DFT results

Experimentally, SnO2 (P42/mnm) has an electron mass of 0.3 m_e (density-of-states). rutile tin dioxide was studied in PW91, where its mean electron mass equals 0.16 electron masses.

Li8OTe3 (Pm-3m) was studied in GGA-PBE, where its mean electron mass equals 0.38 electron masses.

When unstrained CdS (phase not stated) is measured, the electron mass is 0.21 m_e (weighted average over directions). zinc-blende cadmium sulfide (F-43m) (-0.75% biaxial strain in the (111) plane) was studied in DFT-LDA, where its mean electron mass equals 0.12 electron masses.

Within GGA-PBEsol, O3-NaRhO2 (R-3m) (-3% biaxial strain in the (0001) plane) is found to have a mean electron mass of 0.76 electron masses.

Within DFT-LDA, ClCs4F3 (Pm-3m) is found to have a mean electron mass of 2.19 electron masses.

In experiments on unstrained ZnTe (F-43m), the electron mass is 0.12 m_e (average weighted mass). ZnTe (F-43m) (-1.2% biaxial strain in the (001) plane) was studied in GGA-PBEsol, where its mean electron mass equals 0.09 electron masses.

Cu3In2O6Y (C2/m) was studied in GGA-PBEsol, where its mean electron mass equals 0.61 electron masses.

C2HfSi (R3m) was studied in PBE+SOC (remark: doubtful), where its mean electron mass equals 0.60 electron masses.

Experiment gives CdTe (F-43m) at ambient pressure an electron mass of 0.11 m_e (density-of-states). cadmium telluride (CdTe) (at 3 GPa) was studied in r²SCAN, where its mean electron mass equals 0.10 electron masses.

otavite (cadmium carbonate) (R-3c) was studied in GGA-PBEsol, where its mean electron mass equals 0.58 electron masses.

When unstrained SiC (6H, P63mc) is measured, the electron mass is 0.69 m_e. Within PBE+D3(BJ), 6H-SiC (P63mc) (+1.5% uniaxial strain along [0001]) (remark: doubtful) is found to have a mean electron mass of 0.65 electron masses.

Within GGA-PBE, PbS2Zn (P-4m2) is found to have a mean electron mass of 0.35 electron masses.

NaCaAs (P4/nmm) was studied in GGA-PBEsol, where its mean electron mass equals 0.19 electron masses.

Within DFT-LDA, BGaP2 (R3m) (remark: doubtful: the gap is so narrow that the bands may be inverted) is found to have a mean electron mass of 0.31 electron masses.

Within r²SCAN, potassium auride oxide (K3AuO) (Pm-3m) (-1.5% biaxial strain in the (001) plane) (remark: doubtful) is found to have a mean electron mass of 0.38 electron masses.

zinc-blende BeS (F-43m) was studied in r²SCAN, where its mean electron mass equals 0.36 electron masses.